* β-Ga2O3, substitutional Ti on the Ga site next to an O self-interstitial, charge 0, spin 1/2, on the Ga site with 6 O at a mean 2.00 Å, about C1 symmetry, nucleus: Ga with 5 O at 1.85 to 2.01 Å, 2.01 Å from the atom with the most spin: DD-PBE0 on HSE06 geometries (remark: this charge is never the stable one) CQ(⁶⁹Ga) 21.6 MHz, net spin within the atom's Voronoi cell -0.010 electrons
* wurtzite GaN, Rh interstitial, charge +2, spin 1/2, about Cs symmetry, nucleus: Ga with 4 N at 1.82 to 2.07 Å and 1 Rh at 2.29 Å, 2.29 Å from the atom with the most spin: r2SCAN on HSE06 geometries CQ(⁶⁹Ga) -66.7 MHz, net spin within the atom's Voronoi cell -0.003 electrons